Simulation summary

ScAlPAs in R3m (+0.5% biaxial strain in the (11-20) plane) was studied in r²SCAN, where its wavenumber of the lowest-lying optical phonon at the Brillouin zone centre (negative if imaginary) equals 35.23 cm-1, its ⟨ε∞⟩ equals 8.127 and its n∞ (orientational average) equals 2.851.
fluorine (F) in Fmmm (at 3 GPa) was studied in rVV10, where its wavenumber of the lowest-lying optical phonon at the Brillouin zone centre (negative if imaginary) equals -69.46 cm-1.
B2NAs in P-4m2 (uniaxial strain ε = -1.6% along [001]) was studied in PBEsol, where its wavenumber of the lowest-lying optical phonon at the Brillouin zone centre (negative if imaginary) equals 301.9 cm-1.
Within Stillinger-Weber (force field), cadmoselite (cadmium selenide) is found to have a wavenumber of the lowest-lying optical phonon at the Brillouin zone centre (negative if imaginary) of 73.83 cm-1.